First-principles data

Calculations on a Zn atom (neighbours O at 1.99, 2.00 and 2.17 Å; H at 1.73 Å; nearest metal Zn at 2.72 Å; 1.73 Å from the defect) at an O vacancy holding one H (charge -1; as H on metal; the missing O was bonded to 2 In and 2 Zn; nearest metals Zn at 1.8 Å, In at 2.1 Å, Zn at 2.1 Å, In at 2.4 Å and Ga at 3.3 Å) in a-InGaZnO4 model prepared by cooling at 270 K/ps with LAK ΔSCF on r2SCAN geometries (remark: not checked against measurements; a learned potential made the glass; it may ionize in a larger cell; metals trap two of the electrons, and in HSE06 such forms are almost never as stable as charge +1; without the cell's charged background, about 0.2 eV higher per unit of positive charge) yield a core-level Zn 2p binding-energy shift (relative to its element's mean in the defect-free film) of 0.20 eV.